Calculated properties

crystal & theory & energy from the start [eV] \\
\hline
Si: the Si(001) surface with 3 Cl added and 2 Si removed, structure 179292 & PBEsol & 0.30 \\
HfO2: monoclinic HfO2 with 2 Al and 2 H added, and 2 Hf and 1 O removed, in charge state +2, structure 9ab068 & PBEsol & -0.48 \\